Computed values

Within DFT (r2SCAN), AgIn2 (Fm-3m) is found to have a lowest ω_opt(Γ) (< 0 if imaginary) of 103.1 cm-1, an electron-phonon coupling constant λ of 0.503 and a conduction-electron mean free path at room temperature of 12.49 nm.

Within hybrid DFT (HSE06), Tl₂BiOF₅ (No. 107) (keeping the Cs₂BiOF₅ lattice) is found to have a lowest ω_opt(Γ) (< 0 if imaginary) of -50.19 cm-1.

Within DFT (PBEsol), cubic perovskite BaOsO₃ (at 8 GPa) is found to have a lowest ω_opt(Γ) (< 0 if imaginary) of 129.5 cm-1.

HgGeS (P3m1) (+1.2% biaxial strain in the (0001) plane) was studied in r2SCAN+rVV10, where its lowest ω_opt(Γ) (< 0 if imaginary) equals 24.06 cm-1.